First-principles data

Calculations on chlorotrifluoromethane (space group Cmc2_1) (P = 6 GPa) with HSE06+D3 yield a maximum first-shell bond length around fluorine of 1.331 Å and a ΔV/V_0 of -26.88 %. With r2SCAN+D3(BJ), we obtain for YLu2F3Br6 (space group C2/m) (-1% uniaxial strain along [001]) a maximum first-shell bond length around fluorine of 2.153 Å and a strain averaged over the two transverse directions of 0.404 %. Calculations on NiO2F2 (space group P-1) (-1.2% strain applied along the [010] axis) with r2SCAN+rVV10 yield a maximum first-shell bond length around fluorine of 1.949 Å and a strain averaged over the two transverse directions of 0.362 %. With r2SCAN+D3(BJ), we obtain for AsOF (space group P-1) (P = 4 GPa) a maximum first-shell bond length around fluorine of 1.775 Å and a ΔV/V_0 of -15.88 %. Calculations on ordered Na0.5Li0.5AuF4 (space group C2/m) (+3.6% biaxial strain parallel to (001)) with HSE yield a maximum first-shell bond length around fluorine of 1.934 Å and an out-of-plane strain normal to (001) of -2.362 %. Calculations on EuMnSbF (space group Pmmn) (P = 3 GPa) with GGA-PBEsol yield a maximum first-shell bond length around fluorine of 2.468 Å and a ΔV/V_0 of -4.632 %. With r2SCAN+D3(BJ), we obtain for BF2 (space group P2_1/c) (P = 4 GPa) a maximum first-shell bond length around fluorine of 1.327 Å and a ΔV/V_0 of -16.49 %. With r²SCAN, we obtain for CsBrF2 (space group Pnnm) (P = 6 GPa) a maximum first-shell bond length around fluorine of 1.962 Å and a ΔV/V_0 of -25.76 %. Calculations on silver scandium fluoride (Ag2ScF5) (space group Immm) (P = 1.5 GPa) with r²SCAN yield a maximum first-shell bond length around fluorine of 2.007 Å and a ΔV/V_0 of -2.632 %. Calculations on ScSeF (space group C2/m) (+0.75% biaxial strain in the (001) plane) with HSE06+D3 yield a maximum first-shell bond length around fluorine of 2.186 Å and an out-of-plane strain normal to (001) of -0.720 %. Calculations on fluorine (space group C2/m) (P = 3 GPa) with r2SCAN+D3(BJ) (remark: doubtful) yield a maximum first-shell bond length around fluorine of 1.397 Å and a ΔV/V_0 of -18.25 %. Calculations on Rb2VCl3F (space group Immm) (+2.4% strain applied along the [001] axis) with HSE (remark: not the ground state) yield a maximum first-shell bond length around fluorine of 2.107 Å and a strain averaged over the two transverse directions of -0.243 %.